DFT results

formula; symmetry; case; theory; remark; result
diamond cubic Si; Fd-3m; C on Si's site next to interstitial Cr; r²SCAN; -; "binding energy of the complex ((C_Si–Cr_i)• formed from C_Si× + Cr_i•, > 0 is attractive) -0.17 eV; binding energy of the complex ((C_Si–Cr_i)× formed from C_Si× + Cr_i×, > 0 is attractive) 0.28 eV"
diamond-cubic germanium; #227; Si–F complex (Si_Ge–F_i); HSE06; -; "binding energy of the complex ((Si_Ge–F_i)• formed from Si_Ge× + F_i•, > 0 is attractive) 0.39 eV; binding energy of the complex ((Si_Ge–F_i)′ formed from Si_Ge× + F_i′, > 0 is attractive) 0.32 eV"
monoclinic hafnium oxide; -; C–W complex (C_O–W_Hf); PBE0; "C_O–W_Hf(+5) has rearranged away from the named sites; C_O–W_Hf can rearrange into a lower defect"; binding energy of the complex ((C_O–W_Hf)••••• formed from C_O••• + W_Hf••, > 0 is attractive) -0.27 eV
cubic Y2O3; Ia-3; Al on Y's site next to Ge on Y's site; PBE0; "some electrons of Al_Y–Ge_Y(-3) may be the host's own; some electrons of Ge_Y(-3) may be the host's own"; binding energy of the complex ((Al_Y–Ge_Y)′′′ formed from Al_Y× + Ge_Y′′′, > 0 is attractive) 0.53 eV
hexagonal lanthanum oxide; #164; N–vacancy complex (N_O–Vac_La); PBE0; "the host may rearrange around N_O(+3); N_O(+3) may not be converged; the host may rearrange around v_La(-1)"; binding energy of the complex ((N_O–Vac_La)•• formed from N_O••• + Vac_La′, > 0 is attractive) 4.60 eV
alpha-alumina; -; C–Ti complex (C_Al–Ti_Al); HSE06; "C_Al–Ti_Al(-3) has rearranged away from the named sites; the host may rearrange around C_Al(-3)"; binding energy of the complex ((C_Al–Ti_Al)′′′ formed from C_Al′′′ + Ti_Al×, > 0 is attractive) 1.46 eV
ZB indium phosphide; -; Sn–vacancy complex (Sn_In–Vac_In); HSE06; "Sn_In–v_In can rearrange into a lower defect; v_In can rearrange into a lower defect"; "binding energy of the complex ((Sn_In–Vac_In)′ formed from Sn_In• + Vac_In′′, > 0 is attractive) 0.67 eV; binding energy of the complex ((Sn_In–Vac_In)′′ formed from Sn_In• + Vac_In′′′, > 0 is attractive) 0.92 eV"
rutile TiO2; P42/mnm; Ga on Ti's site next to Ga on Ti's site; HSE06; "sensitive to the host's soft mode; Ga_Ti–Ga_Ti can rearrange into a lower defect"; "binding energy of the complex ((Ga_Ti–Ga_Ti)× formed from Ga_Ti× + Ga_Ti×, > 0 is attractive) 0.29 eV; binding energy of the complex ((Ga_Ti–Ga_Ti)′′ formed from Ga_Ti′ + Ga_Ti′, > 0 is attractive) 0.14 eV"
bixbyite In2O3; Ia-3; Ge on In's site next to Zn on In's site; HSE06; -; "binding energy of the complex ((Ge_In–Zn_In)• formed from Ge_In• + Zn_In×, > 0 is attractive) 0.20 eV; binding energy of the complex ((Ge_In–Zn_In)× formed from Ge_In• + Zn_In′, > 0 is attractive) 0.49 eV"
4H-silicon carbide; -; Al–vacancy complex (Al_Si–Vac_Si); r²SCAN; "Al_Si–v_Si can rearrange into a lower defect; v_Si can rearrange into a lower defect"; "binding energy of the complex ((Al_Si–Vac_Si)′′ formed from Al_Si′ + Vac_Si′, > 0 is attractive) -0.54 eV; binding energy of the complex ((Al_Si–Vac_Si)′′′ formed from Al_Si′ + Vac_Si′′, > 0 is attractive) -0.83 eV"
β-silicon nitride; -; O–H complex (O_N–H_i); HSE06; the host may rearrange around O_N(-1); binding energy of the complex ((O_N–H_i)′′ formed from O_N′ + H_i′, > 0 is attractive) -0.09 eV
h-boron nitride; -; N–H complex (N_B–H_i); HSE06; N_B(+2) may not be converged; binding energy of the complex (p-type limit, EF = Ev, > 0 is attractive) -0.81 eV